Simulation summary

YTiSbO₆ in P312 by r2SCAN → V/N 13 Å³/atom
HgGe₂Si₂O₇ in P1̄, start: r²SCAN by GW (G0W0 from r2SCAN) → calculated electronic band gap 5.6 eV
Mg₂AuGa₈ in P4/mmm by r2SCAN → ρ 6.66 g/cm3, energy above the convex hull of competing phases 119 meV/atom, E_coh 2.73 eV per atom, Fermi-level density of states 0.39 per eV per atom
famatinite In₀.₂₅Ga₀.₇₅As by r2SCAN+rVV10 → ρ 5.44 g/cm3, energy above the convex hull of competing phases 12 meV/atom, E_coh 3.41 eV per atom
HgGa2S2 in P-3m1 by r2SCAN+rVV10 → magnetic moment 0.0 μB per atom
MgAlAsSe in Pmm2, temperature: 300 by HSE06 → κph at 300 K along the most thermally conductive direction, from the BTE at the HSE06 level 21.50 W/m·K, average lattice thermal conductivity without isotope scattering at 300 K from the Boltzmann transport equation using HSE06 16.99 W/m·K, four-phonon scattering fraction for heat-carrying phonons at 300 K (BTE, HSE06) 14.7 %, mean free path above which phonons carry half of the heat at 300 K (Boltzmann transport, HSE06) 101.9 nm, lattice thermal conductivity κa at 300 K (Boltzmann transport, HSE06 hybrid functional) 21.50 W/m·K, κL along b at 300 K (BTE, HSE06) 11.75 W/m·K
MgHf₃N₄ in Pm3̄m, wavelength: 633, thickness: 10 by r2SCAN, from the optical spectrum → Drude plasma energy ħω_p 6.70 eV
ZnB₂O₄ in I4̄ by HSE06 → enthalpy of formation -2.2 eV per atom
MgIn₄Se₇ (100) surface in C2 by r2SCAN → specific surface energy 0.5 J/m2
BeAl2Se4 in Fd-3m, (111) surface by PBEsol (remark: may be polar) → specific surface energy 0.9 J/m2
Sr₂BiF₂ in I4/mmm by r2SCAN+rVV10 → minimum principal-axis plasma energy ħω_p,min 0.04 eV, ratio of the second-largest to the largest principal plasma energy 1, solar absorptance αs (flat surface) 42 %, visible light transmittance of a film 10 nm thick 97 %, plasmonic quality factor −ε1/ε2 at 633 nm 1.89, reflectance at 633 nm 67 %
ordered La₂Sn₁.₅Ge₀.₅O₇ (101̄1) surface in R3̄m by r2SCAN (remark: may be polar) → specific surface energy 1.3 J/m2
TaO(PO4) in Imm2 by r2SCAN → calculated minimum direct band gap 4.21 eV
Y₂O₂(CO₃) in Cmcm by HSE06 → calculated electronic band gap 6.0 eV
Ta₅As₄ in I4/m by r2SCAN+rVV10 → resistivity scaling figure of merit ρ0 × λ 29.6 10⁻¹⁶ Ω m², product of bulk resistivity and mean free path along the most favourable axis 19.1 10⁻¹⁶ Ω m², (ρλ)_max (worst axis) 40.6 10⁻¹⁶ Ω m², signed spin polarisation of the current (majority +, minority −) 0.00 %
ZrSnO₄ in Pmmm, temperature: 300, grain: 20 by r2SCAN → c-axis lattice thermal conductivity at 300 K from the Boltzmann transport equation with r2SCAN 31.03 W/m·K
MgCdZnAs₂ in P2₁/m by r2SCAN+rVV10 → magnetic moment 0.0 μB per atom
BiMnSbO₆ in P312 by r2SCAN+rVV10 → ρ 7.10 g/cm3, energy above the convex hull of competing phases 10 meV/atom, E_coh 4.62 eV per atom
Ti₄ON₄ in I4/mmm by r2SCAN → shear modulus 146 GPa, Young modulus 368 GPa
Ta₆B₅S₆ in P31m by r2SCAN → ρ 8.48 g/cm3, E_coh 6.65 eV per atom, Fermi-level density of states 0.201 per eV per atom
ordered CsHg₀.₇₅Zn₀.₂₅GaTe₃ in C2/c by r2SCAN → ρ 5.44 g/cm3, energy above the convex hull of competing phases 4 meV/atom, E_coh 2.54 eV per atom
WMo2Tc3Al in P4/mmm by the Boltzmann equation for a metal (on r2SCAN's electron-phonon coupling, with PBEsol's spin-orbit correction) → r2SCAN electron mean free path at 300 K, including any spin-orbit correction 17.2 nm, r2SCAN electron-phonon resistivity at 300 K, SOC-corrected where applicable 20.77 uOhm cm, 300 K resistivity of 8-nm-wide square nanowires from r2SCAN, corrected for spin-orbit interaction where applicable 29.3 uOhm cm, τ_Drude (300 K, r2SCAN, SOC-corrected where applicable) 18.5 fs, ratio of the resistivity along the least conductive direction to that along the most conductive 7.71, phonon-limited resistivity along the most conductive direction at 300 K 14.74 uOhm cm
Ti₅WO₁₃ in P1̄ by HSE06 → calculated electronic band gap 3.8 eV
NiPd₄O₅ in P4₂/m, temperature: 300 by Boltzmann equation in PET-OMat, on a structure that the potential relaxed and DFT didn't → average phonon linewidth-to-frequency ratio at 300 K from the Boltzmann transport equation with a machine-learned interatomic potential 0.47 %, off-diagonal fraction κOD/κL at 300 K (phonon Boltzmann transport, MLFF) 0.72 %, relative contribution of four-phonon processes to the scattering of heat-carrying modes at 300 K, from the Boltzmann transport equation with a machine-learned potential 10.7 %, cutoff MFP giving half of the total lattice thermal conductivity at 300 K by the BTE with a machine-learned force field 155.2 nm
Zr₄Pt₂N in Fd3̄m by r2SCAN → energy above the convex hull of competing phases 1 meV/atom, Fermi-level density of states 0.20 per eV per atom
ScGaO₃ in Pna2₁ by r2SCAN → minimum principal converse piezoelectric coefficient d with the field along the polar axis 0.2 pC/N, max. thickness-shear k² 0.8 %, maximum effective transverse piezoelectric coefficient e31,f 0.19 C/m2, maximum piezoelectric energy-harvesting FOM (e31,f)²/(ε_0ε_r) 0.3 GPa
In₄As₃Te (100) surface in I4̄2m by r2SCAN+rVV10 → ionization potential 4.8 eV
LiBaN2 in Amm2 by r2SCAN → largest atomic magnetic moment 0.27 Bohr magnetons, Js 0.00 T, energy of the lowest non-ferromagnetic order relative to the ferromagnetic state -32 meV per magnetic atom
Sn₁₃Te₁₀S₃ in R3 by r2SCAN+rVV10 → magnetic moment 0.0 μB per atom
Er₃AsSeS in Imm2 by r2SCAN+rVV10 → minimum principal-axis plasma energy ħω_p,min 4.81 eV, ratio of the second-largest to the largest principal plasma energy 0.94, solar absorptance αs (flat surface) 41 %, visible light transmittance of a film 10 nm thick 83 %, plasmonic quality factor −ε1/ε2 at 633 nm 1.06, reflectance at 633 nm 49 %
Sr₄Sb₂Se in I4̄2d, temperature: 300, bands: hse06, carriers: electrons, doping: 19 by AMSET without the carriers' screening of phonons (r2SCAN's bands fitted to HSE06's, with spin-orbit coupling) → S (AMSET, ne = 10¹⁹ cm⁻³, T = 300 K) -184 uV/K, n-type PF_max at 300 K calculated with AMSET 2.0 μW/(cm K²), AMSET-calculated best-axis power factor (PF) at 300 K, maximized over electron concentration 4.8 μW/(cm K²), AMSET n-type PF_best/PF_worst at 300 K and the optimal doping for the best axis 7.7, peak n-type ZT at 300 K with an assumed lattice thermal conductivity 0.06
ThRuAsO (102) surface in P4/nmm by r2SCAN → specific surface energy 1.3 J/m2